[RPBE on rescaled r²SCAN geometries] cubic ScAl [Pm3̄m, cubic], interstitial S diffusion (remark: not checked against measurements; the whole cell distorts at a saddle, so it may depend much on the cell's size): activation barrier for 3D migration neglecting zero-point vibrational energy = 0.98 eV, migration energy E_m for three-dimensional diffusion including r2SCAN ZPE = 0.95 eV
[r²SCAN] cubic Mo₃Si [Pm3̄n, cubic], interstitial P diffusion (remark: not checked against measurements): activation barrier for 3D migration neglecting zero-point vibrational energy = 0.16 eV, migration energy for three-dimensional diffusion including zero-point energy = 0.14 eV
[RPBE on rescaled r²SCAN geometries] tetragonal IrO₂ [P4₂/mnm, tetragonal], interstitial S diffusion, at rest S takes a site of O and pushes that atom out (remark: not checked against measurements): activation barrier for 3D migration neglecting zero-point vibrational energy = 1.93 eV, migration energy E_m for three-dimensional diffusion including r2SCAN ZPE = 1.91 eV
[r²SCAN+rVV10 on rescaled r²SCAN geometries] orthorhombic TiSi₂ [Cmcm, orthorhombic], interstitial B diffusion, on the way B takes a site of Si and pushes that atom out (remark: not checked against measurements; one hop wasn't confirmed by a DFT saddle, so a barrier may be higher; reaching this path from the most stable site may cost more): activation barrier for 3D migration neglecting zero-point vibrational energy = 1.71 eV, migration energy E_m for three-dimensional diffusion including r2SCAN ZPE = 1.65 eV
[RPBE on rescaled r²SCAN geometries] cubic AuAl₂ [Fm3̄m, cubic], interstitial Ar diffusion, on the way Ar takes a site of Al and pushes that atom out (remark: not checked against measurements): activation barrier for 3D migration neglecting zero-point vibrational energy = 0.31 eV, migration energy E_m for three-dimensional diffusion including r2SCAN ZPE = 0.30 eV
[r²SCAN] hexagonal TaSi₂ [P6₂22, hexagonal], interstitial B diffusion (remark: not checked against measurements): activation barrier for 3D migration neglecting zero-point vibrational energy = 2.18 eV, migration energy for three-dimensional diffusion including zero-point energy = 2.16 eV
[PBEsol on rescaled r²SCAN geometries] cubic IrAl [Pm3̄m, cubic], interstitial I diffusion (remark: not checked against measurements; the real crystal is probably full of vacancies, unlike this ideal one; the small cell strains the interstitial, raising its energy; the small cell strains the saddle, raising its energy): activation barrier for 3D migration neglecting zero-point vibrational energy = 1.19 eV, migration energy E_m for three-dimensional diffusion including r2SCAN ZPE = 1.18 eV
[r²SCAN] hexagonal WC [P6̄m2, hexagonal], interstitial Br diffusion, at rest Br takes a site of C and pushes that atom out (remark: not checked against measurements; the small cell strains the interstitial, raising its energy; the small cell strains the saddle, raising its energy; a lower path may have been missed): activation barrier for 3D migration neglecting zero-point vibrational energy = 6.50 eV, migration energy for three-dimensional diffusion including zero-point energy = 6.49 eV
[PBEsol on rescaled r²SCAN geometries] hexagonal Ti₅Si₃ [P6₃/mcm, hexagonal], interstitial C diffusion (remark: not checked against measurements; a lower path may have been missed): activation barrier for 3D migration neglecting zero-point vibrational energy = 3.85 eV, migration energy E_m for three-dimensional diffusion including r2SCAN ZPE = 3.83 eV
[RPBE on rescaled r²SCAN geometries] cubic Ta [Im3̄m, cubic], interstitial B diffusion (remark: the same calculation in r2SCAN missed its lab check on diffusivities): activation barrier for 3D migration neglecting zero-point vibrational energy = 1.00 eV, migration energy E_m for three-dimensional diffusion including r2SCAN ZPE = 0.96 eV
[RPBE on rescaled r²SCAN geometries] cubic W [Im3̄m, cubic], interstitial Ar diffusion (remark: not checked against measurements; the small cell strains the interstitial, raising its energy; the small cell strains the saddle, raising its energy): activation barrier for 3D migration neglecting zero-point vibrational energy = 0.29 eV, migration energy E_m for three-dimensional diffusion including r2SCAN ZPE = 0.27 eV
[r²SCAN+rVV10 on rescaled r²SCAN geometries] trigonal W₂C [P3̄1m, trigonal], interstitial F diffusion (remark: not checked against measurements; reaching this path from the most stable site may cost more): activation barrier for 3D migration neglecting zero-point vibrational energy = 2.46 eV, migration energy E_m for three-dimensional diffusion including r2SCAN ZPE = 2.49 eV
[r²SCAN] CoSi2 [Fm-3m], P migration by the interstitial mechanism, at rest P takes a site of Co and pushes that atom out (remark: not checked against measurements; reaching this path from the most stable site may cost more): activation barrier for 3D migration neglecting zero-point vibrational energy = 2.82 eV, migration energy for three-dimensional diffusion including zero-point energy = 2.82 eV